First-principles data

According to MS-PBEl, NbCo2Al3 (P4/mmm) (remark: doubtful: it includes the strain energy of another functional's geometry) has a formation energy of -0.53 eV/atom.
At the mBEEF level, ordered Al0.2Ga0.8P0.4As0.6 (Cm) (remark: doubtful: it includes the strain energy of another functional's geometry) shows a formation energy of -0.49 eV/atom.
At the PET-OMat-S (machine-learned potential) level, ordered Mg0.5Zn0.5Se0.125Te0.875 (Pmm2) shows a formation energy of -0.69 eV/atom.
At the vdW-DF level, Rb2TiBr2Cl4 (I4/mmm) shows a formation energy of -2.08 eV/atom.